Simulation summary

Within HSE06 on r2SCAN geometries, an O atom (bonded to 1 In, 1 Ga and 1 Zn; 2.76 Å from the defect) at an O vacancy holding one H (charge +1; as H on metal; the missing O was bonded to 1 In, 1 Ga and 1 Zn; nearest metals Ga at 1.6 Å, Zn at 2.1 Å, In at 2.5 Å, Zn at 3.0 Å and In at 3.6 Å) in amorphous InGaZnO4 with a low mass density of 5.24 g cm⁻³ (remark: such values missed their lab check; a learned potential made the glass) is found to have a ¹⁷O QCC (C_Q) of 5.44 MHz.